r²SCAN predicts that CuZn (P2$_1$3, #198) has a G of 7 GPa and a Young's modulus of 20 GPa. Measurements on CuZn (Pm-3m) find a shear modulus of 36.9 GPa (298 K, Hill average of single-crystal elastic constants, ultrasonic). Measurements on CuZn (bcc) find a Young's modulus of 98.067 GPa (polycrystal).

r²SCAN+U predicts that MnCrRuO6 (P42nm) has a G of 77 GPa and a Young's modulus of 209 GPa.

r²SCAN predicts that V$_2$SiO$_4$ (Pnma, #62) has a G of 66 GPa and a Young's modulus of 171 GPa.

r²SCAN gives AlCO$_2$N (C2/c, #15) a G of 118 GPa and a Young's modulus of 294 GPa.

r²SCAN predicts that Nb$_7$Fe$_6$B$_8$ (P6/m, #175) has a G of 175 GPa and a Young's modulus of 419 GPa.

r²SCAN gives Tc2MnB (Cmcm) a G of 128 GPa and a Young's modulus of 325 GPa.

r²SCAN predicts that Ba$_2$PI (R$\bar{3}$m, #166) has a G of 16 GPa and a Young's modulus of 39 GPa.

r²SCAN predicts that RbK3(SeS)(CO3) (P3m1) has a G of 10 GPa and a Young's modulus of 27 GPa.